Simulation summary

With PBEsol, we obtain for Mo2Nb2RhTa (I4mm) a heat of formation of -0.23 eV atom⁻¹.
With r²SCAN-L, we obtain for HfNi2Si8Ti (P2/m) (remark: doubtful: it includes the strain energy of another functional's geometry) a heat of formation of -0.26 eV atom⁻¹.